| crystal | space group | method | result |
|---|---|---|---|
| KTP-type O5PRbTi | - | r²SCAN | n(Rb 4p) per atom summed over filled states 6.0; centroid of the occupied Rb 4p PDOS (E_VBM = 0) -8.23 eV; n(Ti 3d) per atom summed over filled states 1.9; centroid of the occupied Ti 3d PDOS (E_VBM = 0) -2.91 eV; n(P 3p) per atom summed over filled states 1.0; centroid of the occupied P 3p PDOS (E_VBM = 0) -4.87 eV |
| Mo3S4Se4W | P-6m2 | r²SCAN+rVV10 | first-order pressure coefficient of the electronic gap -18.3 meV/GPa; calculated change in band gap per unit volumetric strain 0.73 eV; calculated hydrostatic deformation potential of the lowest direct gap (dE/d ln V) -2.06 eV; incompressibility K 40.1 GPa |